Calculations on an In atom (bonded to 5 O; to 6 O without the defect; 2.73 Å from the defect) at an O vacancy (charge 0; the missing O was bonded to 2 In, 1 Ga and 1 Zn; nearest metals Zn at 1.8 Å, In at 1.9 Å, In at 2.7 Å, Ga at 3.3 Å and Ga at 3.5 Å) in non-crystalline InGaZnO₄ formed by cooling at 270 kelvin per picosecond with HSE06 on r2SCAN geometries (remark: such values missed their lab check, which had only other elements; a learned potential made the glass; includes a lasting rearrangement of the glass) yield a ¹¹⁵In NMR quadrupolar coupling parameter C_Q of -149 MHz.